Computed values

Compound; Space group; Case; Theory; Result; experiment
zinc-blende Sn0.5Ge0.5; -; -; DFT-PBEsol; total DOS at the Fermi energy 0.041 states/eV per atom; -
CdTe (cadmium(II) telluride); P63/mmc; -; DFT-PBE; "total DOS at the Fermi energy 0.254 states/eV per atom; Fermi velocity averaged over the Fermi surface 3.947 10⁵ m/s"; -
ordered Ta0.5Nb0.5N; P3m1; -; DFT-PBE; "total DOS at the Fermi energy 0.253 states/eV per atom; Fermi velocity averaged over the Fermi surface 3.198 10⁵ m/s"; -
Pt2CoNiSi4; Pm; -; DFT-PBEsol; total DOS at the Fermi energy 0.291 states/eV per atom; -
ordered ZrSe1.5Te0.5; -; free-standing 2D crystal, keeping the W2Se3Te lattice; DFT-PBEsol; total DOS at the Fermi energy 0.594 states/eV per atom; -
WPb2; P6222; -; DFT (LDA); total DOS at the Fermi energy 0.700 states/eV per atom; -
Hf3CoNi2P3; Amm2; -; DFT-PBEsol; total DOS at the Fermi energy 0.573 states/eV per atom; -
fluorite-type cobalt disilicide; -; -; revPBE; "total DOS at the Fermi energy 0.358 states/eV per atom; Fermi velocity averaged over the Fermi surface 7.300 10⁵ m/s; GH 63.88 GPa; Young's modulus (Voigt–Reuss–Hill average) 170.1 GPa; elastic tensor component C11 227.2 GPa; elastic tensor component C12 138.4 GPa"; Young's modulus 160 GPa, C11 225 GPa (single crystal, 298 K, ultrasonic), C12 138 GPa (single crystal, 298 K, ultrasonic)